RPBE at r2SCAN's lattice run on alpha-Al2O3 (R-3c), Ge on Al's site next to interstitial H, charge -2, C3 symmetry, local vibrational mode: the highest of 2, mainly a stretch of Ge-H (remark: rough, as the stretch pulls hard on its neighbours) finished: harmonic frequency = 2341 1/cm
r2SCAN+rVV10 run on α-cristobalite SiO2(101) slab bearing 4.9 single silanols (≡Si-OH) per square nanometer of surface, band of the Hf-O stretch of OH bonded to Hf (mixed with the motion of the slab's own bonds; the highest in wavenumber of 3 such; one mode per cell) at the reacting site before the step Hf-O-H* + HfCl4 → Hf-O-HfCl3* + HCl (earlier: HfCl4 binds at O-H and loses Cl as HCl, then H2O replaces the grafted group's Cl with OH, releasing HCl (three times)), simulation cell of 1.6 nm² (remark: such values missed their lab check in r2SCAN+rVV10; less sure, as it couples to atoms that were held) finished: harmonic vibrational frequency = 701 1/cm, ν̃_harm with H replaced by ²H = 682 1/cm
r2SCAN+rVV10 run on amorphous Si3N4 with 4.3 F and 4.3 NH per nm², band of the bend of NH bonded to two Si (mixed with the antisymmetric Si-N stretch of NH bonded to two Si; the higher in wavenumber of 2 such; 4 modes per cell), simulation cell of 1.2 nm² (remark: such values missed their lab check in r2SCAN+rVV10; one small patch, and a learned potential made the glass) finished: intensity-weighted centroid of the harmonic frequencies = 1113 1/cm
HSE06 at r2SCAN's lattice run on diamond cubic Si (Fd-3m), Ni in an interstitial position next to a substitutional N dopant, charge +1, Cs symmetry, local vibrational mode: the only one found about its light atoms (remark: the structure may be metastable in r2SCAN; further local modes may be missing) finished: harmonic wavenumber for a supercell of 64 lattice sites with single-k-point sampling = 653 1/cm